According to RPBE, Mo diffusion along the coincidence-site-lattice interface between Ir(111) and O-terminated α-quartz SiO2(0001) (periodic interface cell with 13:4 surface cells, 13.9° between the lattices, SiO2 strain -0.4% × -0.4%) (remark: the same calculation in r2SCAN missed its lab check; an idealized interface; metastable, as the host can rebuild around the defect) has a migration barrier of the Mo interstitial or interstitialcy (along [-101]) of 1.83 eV and a migration barrier of the Mo interstitial or interstitialcy (along [1-21]) of 1.83 eV.